rev-vdW-DF2 predicts that In2CdGeSb3As (Cm) (remark: doubtful: it includes the strain energy of another functional's geometry) has an excess enthalpy over a mechanical mixture of I-42m CdIn2GeAs4 and I-42m CdIn2GeSb4 of 8.225 meV/atom.